triclinic Hg2RhF8 (mercury rhodium fluoride) (space group P-1, no. 2) | HSE06 | theoretical lowest direct bandgap 2.36 eV
C11H14Cl3NO3 (space group P21) | r2SCAN+rVV10 shifted to the HSE06 gap | direct absorption edge (α = 1 μm⁻¹) 5.49 eV | theoretical absorption onset relative to the band gap 0.09 eV | direct absorption edge (α = 10 μm⁻¹) 6.01 eV | direct absorption coefficient at 589 nm 0.00 per μm | maximum theoretical PV efficiency for a 0.5-micrometer-thick absorber (direct absorption only) 0.0 %
KFeZrS3 (space group Cmcm) | r2SCAN | net magnetic moment μ 0.50 μB per atom
La4N2Te3 (space group C2/m) | r2SCAN+rVV10 | number of electrons in occupied 5d states per La atom 1.8 | occupied La 5d band center relative to the valence band maximum -2.25 eV | number of electrons in occupied 4f states per La atom 0.2 | occupied La 4f band center relative to the valence band maximum -1.02 eV | number of electrons in occupied 2p states per N atom 3.8 | occupied N 2p band center relative to the valence band maximum -1.25 eV